Computed values

Crystal, Case, Theory, Remark, Initial-state In 1s core-level binding energy shift relative to the In average in the defect-free film [eV], Change in the atom's initial-state In 1s binding energy on introducing the defect [eV]
amorphous InGaZnO4 of low density (5.24 g/cm³), "In atom (bonded to 5 O; 3.14 Å from the defect) at an O vacancy with one H 2.1 Å away (charge -1; as H on metal; the missing O was bonded to 2 Ga and 1 Zn; the metals nearest to the vacant site are Ga at 1.4 Å, Ga at 1.4 Å, Zn at 1.9 Å, Ga at 3.8 Å and In at 3.8 Å)", DFT-r2SCAN, "not checked against measurements; a learned potential made the glass; metals trap two of the electrons, and in HSE06 such forms are almost never as stable as charge +1; without the cell's charged background, about 0.2 eV higher per unit of positive charge; with the core hole its sign may differ", 0.22, 0.02